Within r²SCAN, SrSO<sub>4</sub> (P2<sub>1</sub>/c) is found to have an energy of formation of -2.42 eV per atom. In experiments on SrSO4 (Pnma), the formation enthalpy is -1453.1 kJ/mol (298 K). Ti<sub>2</sub>GaC (titanium gallium carbide) (R-3m) was studied in r²SCAN, where its energy of formation equals -0.82 eV per atom. Within r²SCAN, gamma2-Zn<sub>13</sub>Co is found to have an energy of formation of -0.05 eV per atom. the Au-Ag-Ga compound Au<sub>2</sub>AgGa (P4/mmm) was studied in r²SCAN, where its energy of formation equals -0.06 eV per atom. Within r²SCAN, LiAgO<sub>2</sub> (lithium silver oxide) (P4<sub>2</sub>/mmc) is found to have an energy of formation of -0.90 eV per atom. Within r²SCAN, Mg16TaAl12 (R3m) is found to have an energy of formation of 0.01 eV per atom. Li<sub>4</sub>HgCl<sub>6</sub> (lithium mercury chloride) (Cm) was studied in r2SCAN+rVV10, where its energy of formation equals -1.74 eV per atom. DyScO2Se (P21/m, no. 11) was studied in r²SCAN, where its energy of formation equals -3.35 eV per atom.